DFT results

| formula | symmetry | system | theory | high-frequency dielectric constant used as input to AMSET |
|---|---|---|---|---|
| orthorhombic Ga1 O3 Sc1 | Pnma, orthorhombic | - | perturbation theory (r2SCAN) | 4.5 |
| orthorhombic As1 Mg1 P1 Sn1 | I2_12_12_1, orthorhombic | - | perturbation theory (r2SCAN) | 8.9 |
| chalcopyrite CuAlTe2 | - | - | perturbation theory (r2SCAN) | 8.6 |
| ZnInAsS | R3m | - | perturbation theory (r2SCAN) | 8.4 |
| orthorhombic As1 Zn1 | Pbca, orthorhombic | - | perturbation theory (r2SCAN) | 16.4 |
| triclinic Cs1 Se3 Sn1 | P-1, triclinic | - | perturbation theory (r2SCAN) | 5.8 |
| MgZnSi2As4 | I-4 | temperature: 600, bands: hse06, carriers: holes, doping: 19 | perturbation theory (r2SCAN) | 9.9 |
| CdI2-type SiS2 | P-3m1 | temperature: 300, bands: hse06, carriers: holes, doping: 19 | perturbation theory (r2SCAN) | 6.2 |
| MgIn2GeN4 | I-42m | - | perturbation theory (r2SCAN) | 6.0 |
| rhombohedral Ge1 In1 Se3 | R-3, rhombohedral | temperature: 600, bands: hse06, carriers: electrons, doping: 19 | perturbation theory (r2SCAN) | 8.2 |
| AlSiS | R-3m | - | perturbation theory (r2SCAN) | 6.6 |
| rock-salt ScN | Fm-3m | - | perturbation theory (r2SCAN) | 10.2 |
| chalcopyrite BeSnAs2 | - | temperature: 900, bands: hse06, carriers: holes, doping: 19 | perturbation theory (r2SCAN) | 11.4 |
| monoclinic Cs1 Se3 Te1 | P2_1/c, monoclinic | - | perturbation theory (r2SCAN) | 8.4 |
| monoclinic Se2 Si2 Te1 | Cc, monoclinic | - | perturbation theory (r2SCAN) | 6.3 |
| monoclinic Be1 Ge2 N4 Zn1 | Pc, monoclinic | temperature: 900, bands: hse06, carriers: electrons, doping: 19 | perturbation theory (r2SCAN) | 5.2 |